compound; symmetry; case; method; electron effective mass [m_e]
ZnSiO3; Cm, monoclinic; (001) plane strained biaxially by -2%; PBEsol; 0.32